Simulation summary

* tetragonal TlInTe2 (thallium indium ditelluride) (space group #119), lattice parameters set to CsInTe2 values: TPSSh calculated direct gap E_g,dir 1.091 eV
* SrVP2O8 (space group C2/m): hybrid DFT (HSE06) maximum local spin moment 0.846 μB
* trigonal HfTaS3Se (space group #156): RPA@r2SCAN ΔH_f -1.4 eV per atom
* MgTiCu4 (space group F-43m): DFT (LDA) (remark: doubtful: it includes the strain energy of another functional's geometry) ΔH_f -0.1 eV per atom
* rhombohedral Ga3Al2N2Sb3 (space group #160): DFT-PBEsol (remark: without LO-TO splitting) highest optical phonon frequency at Γ 684 cm-1
* orthorhombic In2S (indium(I) sulfide) (space group #63): hybrid DFT (HSE06) ΔH_f -0.3 eV per atom
* monoclinic Mg2Cd (space group #15): hybrid DFT (HSE06) cell volume per atom 22 Å³/atom
* trigonal HfSSe (space group #156), +1% biaxial strain parallel to (0001): rVV10 (remark: without LO-TO splitting) highest optical phonon frequency at Γ 301 cm-1
* orthorhombic Al3In5 (space group #38): PET-MAD-S 1.6 (machine-learned potential) ω_max(Γ) of the simulation cell 188.7 cm-1
* tetragonal In5AlSb6 (space group #115): hybrid DFT (HSE06) calculated direct gap E_g,dir 0.587 eV
* tetragonal Li2InGaO4 (space group #82): GLLB-SC calculated direct gap E_g,dir 4.768 eV
* EuGe2-type barium disilicide: PET-OMAD-S (machine-learned potential) G_H 33.72 GPa, Hill-averaged Young's modulus 83.19 GPa, second-order elastic constant C11 106.2 GPa, second-order elastic constant C12 36.08 GPa, second-order elastic constant C13 32.99 GPa, second-order elastic constant C33 65.35 GPa
* vacancy-ordered double perovskite rubidium hexachlorostannate (space group #225): DFT-PBEsol bulk modulus 13 GPa
* tetragonal HfIrGe2 (space group #129): DFT-PBEsol lowest ω_opt(Γ) (< 0 if imaginary) 80.73 cm-1
* orthorhombic Ag3Al (space group #44): hybrid DFT (HSE06) N(E) within ~0.2 eV of E_F 0.243 states/eV per atom, mean Fermi speed 11.54 10⁵ m/s
* rhombohedral Te3Se5O18 (space group #146): HSE06+D3(BJ) calculated E_g 2.8 eV